cubic barium thulium niobium oxide (Ba$_2$TmNbO$_6$) [No. 225] by r²SCAN => mean electronic permittivity 4.44
BaTiOF4 [Pbcm], at 300 K by r²SCAN => lattice thermal conductivity (a) 0.98 W/(m K), lattice thermal conductivity (b) 1.7 W/(m K), lattice thermal conductivity (c) 2.6 W/(m K)
Zn4TeSe3 [R3m] by r2SCAN+rVV10 => mean phonon frequency (Zn) 146 cm-1, mean phonon frequency (Te) 127 cm-1, mean phonon frequency (Se) 158 cm-1
orthorhombic strontium palladium fluoride (Sr$_2$PdF$_6$) [No. 64] by r²SCAN => volume 16 Å³/atom